First-principles data

With GGA-PBEsol, we obtain for BiMnO3 (P4mm, tetragonal) (at 6 GPa) a length of lattice vector a of 3.819 Å, a length of lattice vector c of 3.893 Å, a crystallographic density Dx of 9.120 g/cm3, a mean distance to the closest neighbouring atom of 2.001 Å and an average of the 5 shortest interatomic distances from the Mn site of 1.913 Å. Measurements on BiMnO3 (perovskite) at ambient pressure find a density of 8.43 g/cm³ (from unit-cell volume).